amorphous In-Ga-O with In:Ga = 3:1, O atom (bonded to 3 In; 3.05 Å from the defect) at interstitial H (charge +1; as a hydroxyl; nearest metals Ga at 2.4 Å, In at 2.6 Å, In at 2.7 Å, In at 3.4 Å and In at 3.6 Å) by r2SCAN (remark: such values missed their lab check; a learned potential made the glass) => C_Q(¹⁷O) 4.49 MHz, quadrupole asymmetry parameter η 0.36
reaction Si(OH)3-SiH(SiH3)2 + H2O (Si-Si cleavage, aqueous, Si cluster model), model with 3 extra explicit waters, reacting associatively in pure water by B3LYP-D4/C-PCM (remark: this method missed its lab check) => Gibbs free energy increase at 25 °C between the two points that define the ωB97M-V barrier 97.9 kJ mol⁻¹
SiO2/4H-SiC structure (polar faces) after nitridation, Si atom (bonded to 1 H at 1.48 Å and 3 C at 1.88 Å; bonded to the added H; 0.8 Å into the 4H-SiC from the interface at the Si face (0001) of 4H-SiC) at an O vacancy with added 2 H (charge +2; 1.3 Å into the amorphous SiO2 from the interface at the Si face (0001) of 4H-SiC) in a stack by HSE06 ΔSCF (remark: atoms' shifts narrowly missed their lab check; one small model of the interface; the frozen core made Si's shifts 12% too large in test molecules) => Si 2p XPS peak shift toward higher binding energy relative to the mean line inside defect-free 4H-SiC 0.74 eV
α-cristobalite SiO2(101) with 4.9 single silanols per nm², reaction O-Sb(NMe2)2* + H2O + H2O → O-Sb(NMe2)(OH)* + HNMe2 + H2O (co-reactant's ligand exchange; following O-H* + Sb(NMe2)3 → O-Sb(NMe2)2* + HNMe2; the grafted Sb is bonded to one O of the surface), 1.63 nm² cell by RPBE//r²SCAN+rVV10 (remark: not checked against measurements) => ΔE_coads, both molecules before reaction, negative means bound -0.60 eV, ΔE_rxn from the separated reactants to the separated products -0.61 eV, reaction energy for the lowest-energy site found, between separated reactants and separated products -0.73 eV, energy of reaction from isolated reactants to adsorbed products, before any product desorbs -0.34 eV, overall ΔE for desorbing the two volatile by-products -0.27 eV
(Be, Si)-codoped w-GaN with Be on 4.17% and Si on 4.17% of cation sites, stress-free, single Ga44Be2Si2N48 special quasirandom structure, collective polarization reversal through the hexagonal-BN-like intermediate by HSE06 on r²SCAN+rVV10 geometries (remark: not checked against measurements) => switching barrier E_b 483.3 meV per formula unit
amorphous Ga-Zn-O with Ga:Zn = 5:1, O atom (neighbours Ga at 1.89 Å (which has 3 O), Ga at 1.98 Å (5 O), Ga at 2.06 Å (5 O); 3.02 Å from the defect) at an O vacancy (charge 0; the missing O was bonded to 3 Ga and 1 Zn; nearest metals Ga at 1.4 Å, Ga at 1.8 Å, Zn at 2.6 Å, Ga at 2.8 Å and Ga at 3.5 Å) by HSE06 on r²SCAN geometries (remark: such values missed their lab check; a learned potential made the glass; includes a lasting rearrangement of the glass; the sign means little, as η is near 1) => C_Q(¹⁷O) -4.03 MHz, quadrupole asymmetry parameter η 1
Ge(110) with a single hydrogen atom chemisorbed on each first-layer germanium atom, etch step (*Ge)(*GeH)2Ge(OH) + H2O(g) + NH3(g) → (*GeH)2Ge(OH)2 + *GeH + NH3(g) (H2O breaking the Ge-Ge back bond, with NH3 as the proton's relay), computational cell spanning 1.36 nm² in the surface plane by r²SCAN+rVV10 => length of the new germanium–oxygen bond in the reaction product 1.80 angstrom, length of the new germanium–hydrogen bond in the reaction product 1.54 angstrom
Nb_5/β-Si3N4(0001) (bare surface), most stable configuration found, no reaction with the surface by rev-vdW-DF2 (remark: the same calculation in r2SCAN+rVV10 missed its lab check; an atom lies within the surface; the program warned about an electronic state; a cluster reacted with the surface in this method; the surface is metastable, as it has a lower form; the flat form isn't level) => binding energy per atom relative to free atoms (positive = bound) 7.08 eV
monoclinic ZrO2 (P21/c), Ga on Zr's site next to Y on Zr's site, charge -2, atom: O with 1 Ga at 1.91 Å, 1 Zr at 2.08 Å and 1 Y at 2.22 Å, 1.9 Å from the defect by PBEsol ΔSCF on r²SCAN geometries (remark: such values missed their lab check) => O 1s BE shift referenced to the same crystallographic site in the pristine host -0.72 eV, O 1s core-level binding energy shift relative to the average over O sites in the perfect crystal -0.94 eV
the intermediate in the aqueous cleavage of the Ge-Ge bond of Ge(OH)-Ge at a corner of a ten-atom cage cut from germanium and capped with H, as on a (111) face (a cluster model of germanium) by F⁻, 3 further explicit waters, etchant at 1 mol/L, direct path with no adduct; at this point: with the bond broken and a new group on the center by B3LYP-D4/C-PCM => length of the Ge–Ge bond to the leaving group 4.045 angstrom, new Ge–F bond length 1.851 angstrom, entering group–reaction centre–leaving group bond angle 177 °
amorphous oxide with a metal composition of In:Ga:Zn = 2:1:2, In atom (neighbours O at 2.15, 2.18, 2.19, 2.20, 2.22 and 2.41 Å; nearest metal In at 3.09 Å), defect-free, melt-quenched sample 7 by LAK ΔSCF on r²SCAN geometries (remark: not checked against measurements; a learned potential made the glass) => ΔE_B(In 3d) with respect to the pristine-film In average 0.35 eV
amorphous In-Zn-O with In:Zn = 2:1, O atom (bonded to 3 In and 1 Zn; 2.69 Å from the defect) at an O vacancy holding one H (charge +1; as H on metal; the missing O was bonded to 2 In and 2 Zn; nearest metals Zn at 1.8 Å, Zn at 2.0 Å, In at 2.1 Å, In at 3.0 Å and In at 3.7 Å) by HSE06 on r²SCAN geometries (remark: such values missed their lab check; a learned potential made the glass; includes a lasting rearrangement of the glass) => C_Q(¹⁷O) -1.82 MHz
splitting of surface-bound HI into hydrogen and iodine adatoms on the (110) face of molybdenum already carrying 2.7 CH2CHCH2 per square nanometer, 1.12 nm² of surface per periodic cell by harmonic transition-state theory on r²SCAN+rVV10//rev-vdW-DF2 (remark: the same calculation in rev-vdW-DF2 missed its lab check on clean surfaces' barriers; any barrier to entering the layer is left out) => log10(reaction probability per collision from the gas) at 300 °C, site blocking by the layer ignored 0.0
hydrogenated amorphous silicon, with 10% H (modelled as H12Si108), reaction Si-H + NH3 → Si-NH2 + H2 of one molecule with one Si-H bond, at one 1.5 Å bond picked as typical, with the attacked Si bonded to H at 1.50, Si at 2.30, Si at 2.32 and Si at 2.32 Å, and the leaving H to 1 Si by r²SCAN on r²SCAN+rVV10 geometries (remark: barely checked against measurements; a learned potential made the glass; other bonds change too; probably about 0.2 eV too low, to judge by coupled cluster on molecules; the highest of 2 saddles; includes the molecule's move from another atom, where it may react more easily) => energy barrier relative to the most stable pre-reaction complex at the bond 1.57 eV
α-Al2O3 (#167), complex formed by a silicon dopant on an aluminum site and a zinc dopant on an aluminum site, charge +1, spin 1/2, about C1 symmetry, nucleus: O with 3 Al at 1.84 to 1.95 Å and 1 Zn at 1.92 Å, 2.7 Å from the atom with the most spin by r²SCAN on HSE06 geometries (remark: in a test radical the isotropic part was over 25% off the all-electron value) => ¹⁷O isotropic hyperfine coupling constant -27.9 MHz, electron–nuclear dipolar coupling constant T for ¹⁷O (A∥ = A_iso + 2T) -25.1 MHz
fluorinated (001)-oriented m-HfO2 slab with 7.6 bridge-bonded F atoms per nm², O atom (bonded to C, and to Hf of the surface; one of 2 alike) of intact adsorbed Mo(CO)6, surface coverage 0.95 nm⁻² by HSE06 ΔSCF on r²SCAN+rVV10 geometries (remark: not checked against measurements; one of several forms of this termination; the surface is metastable, as it has a lower form) => core-level O 1s binding-energy shift relative to O bonded to C in gaseous hexacarbonylmolybdenum 0.12 eV
Ruddlesden-Popper phase Sr4Hf3O10, (001)-oriented film under -2% biaxial strain, space group P21/c by r²SCAN+rVV10 (remark: not checked against measurements; the Ruddlesden-Popper cell can't hold tilts that may lower it) => O contribution to the valence band maximum 0.93, Hf contribution to the valence band maximum 0.06, fractional contribution of hafnium to the conduction band edge 0.71, fractional contribution of strontium to the conduction band edge 0.22, fractional contribution of oxygen to the conduction band edge 0.07
P-4m2 InAlP2 doped with 3.4×10^20 cm^-3 Se on P sites (1.56% substitution), ordered alloy phase, periodic dopants in the neutral charge state, undoped r2SCAN lattice vectors, spin-orbit effects omitted by TASK on r²SCAN geometries (remark: the same calculation in HSE06 missed its lab check; the sampled k-points may miss some valleys) => Fermi level relative to the valence band maximum 2.588 eV, optical m* for n-type carriers 0.502 m0, plasma energy E_p without background dielectric screening 0.967 eV
Si_W+V_S defect complex in free-standing 2H-WS2 single layer by rev-vdW-DF2 (remark: a lower bound, as the guest's own compounds aren't counted; not checked against measurements) => E_form of the neutral defect, W-rich, Si reference: diamond-structure bulk 4.32 eV, E_form of the neutral defect, S-rich, Si reference: diamond-structure bulk 3.08 eV
reaction SiH3CH3* → CH3* + SiH3* on Co/Si-terminated CoSi(100) precovered with 3.2 Me-amd per nm², 1.56 nm² cell, Me-amd: N,N'-dimethylacetamidinate by RPBE//rev-vdW-DF2 (remark: not checked against measurements; it may split as it lands; the layer has a lower arrangement that the search missed) => reaction energy at infinite separation of the adsorbed species 0.22 eV
inward diffusion of C at the stepped Rh(211) surface, 1.4 C atoms/nm², from its most stable site on the surface to that up to 2.15 Å deep by r²SCAN+rVV10 + harmonic transition-state theory on rescaled rev-vdW-DF2 geometries and vibrations (remark: the same calculation in rev-vdW-DF2 missed its lab check; the slab may have a lower magnetic state) => lg(k/s⁻¹) at 200 °C -3.7, lg(k/s⁻¹) at 300 °C -0.8, lg(k/s⁻¹) at 400 °C 1.2
gas-phase dissociative ionization e⁻ + NbF5(PMe3) → NbF5⁺ + PMe3 + 2 e⁻ by B2GP-PLYP-D3(BJ)//ωB97X-D3(BJ) (remark: not checked against measurements) => thermodynamic threshold energy at 0 K 14.50 eV
encounter complex of RuH2(PF3)3 and SiH2Cl2 en route to the oxidative-addition product RuH3(SiHCl2)(PF3)3 in the gas phase, multiplicity: singlet by PW6B95-D3(BJ)//ωB97X-D3(BJ) (remark: not checked against measurements) => enthalpy at 298 K with respect to the infinitely separated reactants -70.6 kJ mol⁻¹
reaction Si3H8* → SiH3SiHSiH3* + H* on Ru/Si-terminated CsCl-type RuSi(110) precovered with 12.3 O per nm², 0.97 nm² of surface per periodic cell by harmonic transition-state theory on r²SCAN+rVV10//rev-vdW-DF2 (remark: the same calculation in rev-vdW-DF2 missed its lab check on clean surfaces' barriers; the surface itself rearranges; an adsorbed state may be short-lived; the layer rearranges into a lower form than its reference; the layer has a lower arrangement that the search missed; the barrier may be too high, as the path starts above the reactants' lowest state; counts from the reactant's rearranged layer; the top may be too high, as its layer is in a higher form than the reactant's; the search may have missed a lower arrangement of the layer; may include a further rebuilding of the surface; a lower path, on which other bonds change too, may exist) => base-10 logarithm of the per-site reverse rate constant in s⁻¹ at 300 °C and unit coverages 1.8
amorphous oxide with a metal composition of In:Ga:Zn = 1:3:6, O atom (bonded to 1 In, 2 Ga and 1 Zn; 2.86 Å from the defect) at interstitial H (charge -1; as a hydroxyl; nearest metals Ga at 2.5 Å, Zn at 2.7 Å, Ga at 2.8 Å, Zn at 2.9 Å and In at 2.9 Å) by r2SCAN (remark: not checked against measurements; a learned potential made the glass; metals trap two of the electrons, and in HSE06 such forms are almost never as stable as charge +1; includes a lasting rearrangement of the glass; without the cell's charged background, about 0.2 eV higher per unit of positive charge; with the core hole its sign may differ) => O 1s binding energy shift in the initial-state approximation, relative to the O mean in the pristine film 0.27 eV, defect-induced initial-state shift in the O 1s binding energy of the same atom -0.17 eV
perovskite BaTiO3 with 2 Ba replaced by Na and 2 Ti by Ta in a supercell of 8 formula units, Cm (No. 8), single SQS cell at zero stress, a ≤ b ≤ c in the pseudocubic setting by r²SCAN+rVV10 (remark: this method missed its lab check; the cell is polar, so this may be a frozen ferroelectric's response; its force constants are noisier than usual) => wavenumber of the soft transverse optical phonon polarised along a 149 cm⁻¹, polar soft-mode frequency ω_SM along b 149 cm⁻¹, soft-mode frequency (E ∥ c) 94 cm⁻¹, proportion of the ionic dielectric response along a arising from the soft phonon 0.14, soft-mode share of the b-axis lattice permittivity 0.14, relative contribution of the soft mode to the lattice dielectric constant along c 0.20
amorphous oxide with a metal composition of In:Ga:Zn = 4:1:1, O atom (bonded to 1 In, 1 Ga and 2 Zn; 2.55 Å from the defect) at an O vacancy holding one H (charge -1; as H on metal; the missing O was bonded to 3 In and 1 Zn; nearest metals In at 1.9 Å, Zn at 2.2 Å, In at 2.3 Å, In at 2.5 Å and Ga at 3.2 Å) by LAK on r²SCAN geometries (remark: such values missed their lab check; a learned potential made the glass; it may ionize in a larger cell; metals trap two of the electrons, and in HSE06 such forms are almost never as stable as charge +1; the sign means little, as η is near 1) => C_Q(¹⁷O) 2.43 MHz
amorphous In-Ga oxide (In:Ga = 1:5), O atom (bonded to 3 Ga; 2.79 Å from the defect) at an O vacancy holding one H (charge -1; as H on metal; the missing O was bonded to 1 In and 2 Ga; nearest metals Ga at 1.4 Å, Ga at 1.6 Å, In at 2.4 Å, Ga at 2.8 Å and Ga at 3.4 Å) by r2SCAN (remark: not checked against measurements; a learned potential made the glass; metals trap two of the electrons, and in HSE06 such forms are almost never as stable as charge +1; without the cell's charged background, about 0.2 eV higher per unit of positive charge; with the core hole its sign may differ) => O 1s binding energy shift in the initial-state approximation, relative to the O mean in the pristine film 0.63 eV, defect-induced initial-state shift in the O 1s binding energy of the same atom -0.04 eV
initially bare Al(110), then modified (added Br: 6.7 per nm²), recoil ejection of AlBr from the surface, kick along the outward normal to the group AlBr as a whole with ligands that it shared with its neighbours, which has 7 Al-Al, 1 Al-Br and 1 Br-Al bonds to the surface and whose Al lies 2.24 Å below the highest atom, 0.90 nm² cell at 0 K, one trajectory after a recoil of 3.651 eV by r²SCAN molecular dynamics => largest slab-atom displacement at the moment the ejected AlBr comes clear 0.61 angstrom
N diffusion along the coincidence interface of Mo(110) with Ta-terminated WC-type TaN(0001), matched at 15:14 surface cells, rotated by 0.4°, TaN strained by 1.4% and -0.7% by PBEsol (remark: the same calculation in r2SCAN missed its lab check; an idealized interface) => relative energy of substitutional N, referenced to the most stable N state there 2.53 eV, energy of N in the interstitial position above its ground-state configuration there 0.00 eV
zero-bias junction of FE Hf0.5Zr0.5O2(001) (Pca2_1) with Ta-terminated TaN(111) on both sides, d = 10 cation planes, ordered cation sublattice, B1-phase TaN strained to be commensurate with the film, one domain, abrupt junctions, P referred to the cubic fluorite parent phase by HSE06 band edges on the r²SCAN+rVV10 line-up (remark: this method missed its lab check; an electrode reconstructed) => E_C − E_F at the interface that the polarisation points away from 1.46 eV, conduction-band offset from the electrode Fermi level (P toward the interface) 2.25 eV, φ_Bp at the interface where P points from the electrode into the film 4.31 eV, Φ_p (P pointing toward the interface) 3.52 eV
the reaction Cu(hfac)(cod)* → Cu(hfac)* + cod* on Al-terminated θ-CuAl2(001) precovered with 1.6 hfac per nm², 1.83 nm² cell, cod: 1,5-cyclooctadiene, hfac: hexafluoroacetylacetonate by r²SCAN+rVV10//rev-vdW-DF2 (remark: the same calculation in rev-vdW-DF2 missed its lab check on clean surfaces' barriers; the barrier may be far too high, as the path may not begin at the reactant's lowest pose; the surface itself rearranges; the layer rearranges into a higher form than its reference, and a lower one may exist; it binds differently on the clean surface; further bonds break past the saddle) => ΔE_TS relative to the clean surface (gas-phase reference for both) 1.19 eV